Calculated properties

Q: What does optB88-vdW//rev-vdW-DF2 give for the reaction Rh(Me-amd)(CO)2* → Rh(CH3NC(CH3)NCH2)(CO)2* + H* on Rh(111) precovered with 10.2 O per nm² (1.57 nm² cell, Me-amd: N,N'-dimethylacetamidinate) (remark: the same calculation in rev-vdW-DF2 missed its lab check on clean surfaces' barriers; it binds differently on the clean surface)?
A: The energy of the transition state less that on the clean surface, both relative to the gas is 1.58 eV.